First-principles data

Compound  Symmetry  Method  Remark  Energy relative to the Pmm2 order [meV/atom]
ordered Ga0.5Al0.5P0.5Sb0.5  I-4m2  GGA-PBE  doubtful: it includes the strain energy of another functional's geometry  0.067
ordered Ba0.5Sr0.5TiO3  P4/mmm  DFT-LDA  doubtful: the cells may differ in a second way, such as a distortion that only some of them made, so their differences needn't come from the stated change  3.321
ordered In0.25Ga0.25Al0.5N  Aem2  PBE+D3(BJ)  doubtful: it includes the strain energy of another functional's geometry  -0.527